Computed values

Within r2SCAN with semicore states, an In atom (bonded to 6 O at 2.09 to 2.29 Å) in amorphous In-Ga-Zn-O (In:Ga:Zn = 3:1:2) (pristine, quenched model 1) (remark: such values missed their lab check, which had only other elements; a learned potential made the glass) is found to have a C_Q(¹¹⁵In) of -154 MHz.
Within HSE06 hybrid DFT, a vacancy of O next to a vacancy of O in hexagonal La2O3 (P-3m1) (charge -2, spin 1, on the O site with 6 La at a mean 2.73 Å and the O site with 4 La at a mean 2.39 Å, about Cs symmetry, nucleus: La with 6 O at 2.34 to 2.73 Å, 6.73 Å from the atom with the most spin, mean of 2 alike) is found to have a spin density integrated over the atom's Voronoi cell of 0.010 electrons, a PAW-sphere p spin population of the atom of 0.001 electrons and a d-orbital spin population in the atom's PAW sphere of 0.002 electrons.
Zn/Ti co-substituted AlN in the layered hexagonal phase, kept flat, with cation-site fractions of 4.17% and 4.17%, respectively (stress-free, Al₄₄Zn₂Ti₂N₄₈ SQS supercell, one configuration) was studied in HSE06 on r2SCAN+rVV10 geometries (remark: not checked against measurements), where its relative energy with respect to the wurtzite phase equals 198.6 meV per formula unit.
Within r2SCAN + Boltzmann transport, LiC6 (P6/mmm) (remark: this method missed its lab check) is found to have an electron-phonon resistivity at 295 K along [100] of 2.25 μΩ·cm, a c-axis phonon-limited resistivity at 295 K of 17.6 μΩ·cm and a directionally averaged electron-phonon resistivity at 295 K of 3.17 μΩ·cm.
wurtzite-type Al₀.₇₅Sc₀.₂₅N containing O at 6.25% of anion sites and charge-balancing cation vacancies at 2.08% of cation sites ((0001) film, ε_xx = ε_yy = +3%, single SQS cell (Al₃₅Sc₁₂N₄₅O₃)) was studied in DFT-LDA (remark: not checked against measurements), where its unit-cell dimension a equals 3.299 Å and its cell parameter c equals 4.760 Å.
m-ZrO₂ was studied in RPBE//rev-vdW-DF2 (remark: not checked against measurements), where its ΔH_f equals -3.22 eV/atom. Measurements on it find a formation enthalpy of -3.732 eV/atom (baddeleyite).
Within DFT-LDA, TiO₂ in the rutile structure with Ti partially replaced by Ga and Ta (1 and 1, respectively, in 16 formula units) (lowest arrangement found, stress-free, space group Fmmm, the ideal rutile cell's axes a ≤ b, single domain at 0 K and fixed strain) (remark: the same calculation in r2SCAN+rVV10 missed its lab check; undoped rutile TiO2 comes out much too soft) is found to have a large-signal ε_r (E ∥ b, ±1 MV/cm) of 158, an induced polarisation along the b axis at 1 MV/cm of 13.94 μC cm⁻² and an energy storage density at 1 MV/cm along b of 6.37 J/cm³.
outward diffusion of H at the ferromagnetic Co(0001) surface (2.1 H atoms/nm², from the lowest-energy site at a depth of 2.15–4.3 Å to the lowest-energy site within 2.15 Å below the surface) was studied in RPBE on rescaled rev-vdW-DF2 geometries, where its overall activation barrier E_a (not ZPE-corrected) equals 0.63 eV.
Within r2SCAN meta-GGA, F interstitial in an amorphous In-Zn mixed oxide (In:Zn = 1:2 by moles of metal) (charge state -1, F⁻ ion bound to Zn (1.97 Å), Zn (2.05 Å) and Zn (2.40 Å)) (remark: a learned potential made the glass) is found to have a highest harmonic vibrational frequency of the defect atoms (host fixed) of 370 cm^-1 and a Bader charge on that F atom of -0.79 e.
the gas-phase dissociation ScCl2(NEtMe) → ScCl(NEtMe) + Cl was studied in ωB97M-V//ωB97X-D3(BJ) (remark: not checked against measurements), where its D_0 equals 5.32 eV.
the gas-phase dissociation Hacnac⁺ → acnac⁺ (rearranged) + H (parent molecule: 4-methylamino-3-penten-2-one, acnac: the neutral radical of the 4-methylamino-3-penten-2-onato ligand) was studied in ωB97M-V//ωB97X-D3(BJ) (remark: not checked against measurements), where its dissociation energy at 0 K equals 2.48 eV.
A Ga atom (neighbours O at 1.83, 1.88 and 1.96 Å; H at 1.52 Å; nearest metal In at 3.08 Å; 1.52 Å from the defect) at an O vacancy holding two H (charge 0; as two H on metals; the missing O was bonded to 2 In and 1 Ga; nearest metals Ga at 1.8 Å, In at 2.3 Å, Zn at 2.8 Å, In at 2.9 Å and Zn at 3.5 Å) in amorphous InGaZnO4 (cooled at 270 K/ps) was studied in r2SCAN ΔSCF (remark: not checked against measurements; a learned potential made the glass; includes a lasting rearrangement of the glass), where its core-electron binding energy shift ΔCEBE of Ga 2p from the Ga mean in the defect-free film equals -0.10 eV.
Within r2SCAN+rVV10, the reaction Si-O + HCl → Si-Cl + H-O of one molecule with one Si-O bond in fluorinated silicate glass (SiOF) containing 7 at.% F (Si₃₆F₈O₆₈ cell) (for one representative 1.6 Å Si–O bond, attacked Si coordinated by 3 O and 1 F, leaving O by 2 Si, Si–O–Si angle 136°) (remark: the glass is a bond-switching model) is found to have a zero-point energy correction to the pre-reaction complex energy (relative to the free gas and the empty glass) of 0.08 eV and a ΔZPE of reaction (vs. free molecule + bare glass) of 0.13 eV.
Within r2SCAN meta-GGA, the 11 O atoms (those within 4 Å of the defect) at an O vacancy (charge +2; the missing O was bonded to 1 In and 4 Zn; nearest metals Zn at 2.0 Å, Zn at 2.0 Å, In at 2.3 Å, Zn at 2.8 Å and Zn at 2.9 Å) in amorphous oxide of In and Zn in the atomic ratio 1:3 (remark: not checked against measurements; a learned potential made the glass; without the cell's charged background, about 0.2 eV higher per unit of positive charge) is found to have a site-averaged initial-state O 1s CLBE shift relative to the same sites without the defect of 0.16 eV.
Pd on Al's site in Pd2Al3 (P-3m1) (site of multiplicity 1 and symmetry -3m.) was studied in RPBE + dilute-defect thermodynamics with r2SCAN vibrations (remark: not checked against measurements), where its log10 of the equilibrium defect concentration per lattice site at 400 °C in the stoichiometric crystal equals -18.1, its log10 of the equilibrium defect site fraction (per lattice site) at 400 °C, 0.2 at.% Al excess equals -19.0 and its log10 of the equilibrium defect site fraction (per lattice site) at 400 °C, 0.2 at.% Pd excess equals -16.8.
Within r2SCAN-D4/SMD//B3LYP-D4, Ge–O bond cleavage in Ge(OGeH₃)(OH)₂-OGeH₃ (a cluster model of GeO₂) by HCl in aqueous solution (3 extra explicit H2O, [preassociated etchant] = 1 M, associative mechanism) (remark: this method missed its lab check; the change with temperature is unreliable) is found to have a log10 of the pseudo-first-order Eyring rate constant per bond in s⁻¹ at 80 °C and 1 mol/L preassociated etchant of 7.4.
ZrO₂:Al (Pca2₁, 6.25% cation-site substitution, 1.56% of O sites vacant for charge balance) (ε_biax = -2%, (001) film, one Zr₃₀Al₂O₆₃ SQS, monodomain, axes: 1 long, 3 along P (P = 0 in fluorite)) was studied in r2SCAN meta-GGA (remark: not checked against measurements; functionals disagree widely), where its piezoelectric stress coefficient e33 equals -0.85 C/m2.
Sn on C's site in 4H-SiC (P63mc) (4H polytype, hexagonal (h) C site, charge +1, 1 unpaired electron, no free-carrier scattering, 1e20 defects/cm³) was studied in HSE06 (partly with r2SCAN force constants) + T-matrix and Boltzmann transport (remark: the same calculation in r2SCAN missed its lab check on dopants that give free carriers; the defect's scattering is probably a little low; leaves out scattering by the defect's spin or reorientation; rough, as its electronic state depends on the k-points), where its mean phonon scattering rate at 2 THz due solely to defect-induced IFC changes equals 1.3 ns⁻¹, its mean phonon scattering rate at 3 THz due solely to defect-induced IFC changes equals 8.1 ns⁻¹, its mean phonon scattering rate at 4 THz due solely to defect-induced IFC changes equals 36 ns⁻¹, its mean phonon scattering rate at 6 THz due solely to defect-induced IFC changes equals 180 ns⁻¹, its mean phonon scattering rate at 8 THz due solely to defect-induced IFC changes equals 250 ns⁻¹ and its mean phonon scattering rate at 12 THz due solely to defect-induced IFC changes equals 120 ns⁻¹.
Within r2SCAN + Boltzmann transport with a constant mean free path, Ga₂PdY (Cmcm) (relaxed using the r2SCAN functional, a the shortest axis and b the longest) (remark: this method missed its lab check) is found to have an apparent charge-carrier density from the modulus of the mean Hall constant at 295 K of 1.49 ×10²² cm⁻³ and a Hall mobility μ_H at 295 K per nanometer of mean free path of 2.64 cm²/Vs.
ruthenium interstitial in amorphous SiOCN with 11% hydrogen (most stable site in each amorphous cell, cell-averaged) was studied in HSE06 on r2SCAN geometries (remark: not checked against measurements; the glass is a bond-switching model), where its ε(+2/+1) − E_v equals 1.11 eV, its ε(+1/0) − E_v equals 1.90 eV and its ε(0/-1) − E_v equals 3.52 eV.
Within r2SCAN on r2SCAN+rVV10 geometries, a surface Al atom (bonded to F and 4 O, and to F of the adsorbate; 1.7 Å below the adsorbate-free surface's top heavy atom) beside intact adsorbed HF on a-Al₂O₃ with F coverage of 7.2 nm⁻² (θ = 0.90 nm⁻²) (remark: one small patch, and a learned potential made the glass; the surface is metastable, as it has a lower form; at best metastable, as a reacted form is lower; a bond of the surface opens) is found to have a Bader effective charge of aluminum in the ground state of 2.54 e and a QTAIM charge of Al in the presence of the core hole, including the hole's charge of 3.00 e.
Within rev-vdW-DF2, the surface step N₂H₄* + I* → NH₂NH* + HI* on the (321) face of molybdenum (remark: not checked against measurements) is found to have a ΔE_rxn (species adsorbed separately) of 1.33 eV.
Within ωB97M-V//ωB97X-D3(BJ), the reaction GeHI⁺(g) → GeH(g) + I⁺(g) (remark: not checked against measurements) is found to have a dissociation energy at 0 K of 4.09 eV.
Within PBEsol ΔSCF on r2SCAN+rVV10 geometries, a C atom (bonded to 3 C and La; one of 3 alike) of intact adsorbed La(iPrCp)3 on α-cristobalite SiO2(101) with 4.9 single silanols per nm² (coverage 0.61 per nm²) (remark: its lab check passed, but had no case like this; less sure, as electrons probably drifted into a level that the hole pulls down) is found to have a C 1s core-level binding energy (CLBE, from the surface's pre-adsorption vacuum level, aligned to one measured peak) of 289.10 eV.